1. IrCuAl2, (110) film, about 8 Å thick, with Pt for the outermost Al: PBEsol mean nearest-neighbor separation 2.476 Å, vertical distance between the top and bottom atoms 6.930 Å, dNN between a substituted site and the rest of the film 2.517 Å